- CaHfFe4 [F-43m]: MACE-MPA-0 (machine-learned potential) enthalpy of formation 0.02 eV atom⁻¹
- monoclinic NbWS₄ [Cm, No. 8]: rev-vdW-DF2 enthalpy of formation -1.09 eV atom⁻¹
- rhombohedral CuNbO₃ [R3c, No. 161]: PBE+D2 (remark: doubtful: it includes the strain energy of another functional's geometry) enthalpy of formation -1.96 eV atom⁻¹
- rhombohedral WSSe [R3m, No. 160]: PBE+D3(BJ) enthalpy of formation -0.76 eV atom⁻¹
- orthorhombic MgCd₂SnO₄ [Amm2, No. 38]: PBEsol+D3 (remark: doubtful: it includes the strain energy of another functional's geometry) enthalpy of formation -1.42 eV atom⁻¹
- In3Sb3P4As2 [Cm]: PET-OMAD-S (machine-learned potential) enthalpy of formation 0.13 eV atom⁻¹
- tetragonal SnS₂ (tin disulfide) [I4̄2d, No. 122]: PBE+D3(BJ) enthalpy of formation -0.42 eV atom⁻¹ [experimental value: SnS2 (berndtite, P-3m1): formation enthalpy = -40 kcal/mol, or -0.578 eV/atom]
- tetragonal Ba₂TiSnO₆ [P4/mmm, No. 123]: PBEsol enthalpy of formation -2.74 eV atom⁻¹